We ran PET-MAD-S 1.6 (machine-learned potential) on YScInN3(110) (space group I4mm, no. 107) (7.0 Å thick film) and found that its specific surface energy is 1.07 J m⁻².

We ran vdW-DF-cx on the (100) surface of CoAuSi2 (space group Pmn21) (3.5 Å film) (remark: doubtful: it includes the strain energy of another functional's geometry) and found that its specific surface energy is 1.70 J m⁻².

We ran SevenNet-0 (machine-learned potential) on YHg(110) (space group Pm-3m, no. 221) (13.0 Å thick film) and found that its specific surface energy is 0.62 J m⁻².

When Pb3C2Ge(11-20) (space group P3m1, no. 156) (3.9 Å thick film) is calculated with PBEsol, the specific surface energy is 0.39 J m⁻².